First-principles data

1. BiSbTe3 in P2/m: r2SCAN+D3(BJ) volume 34 Å³/atom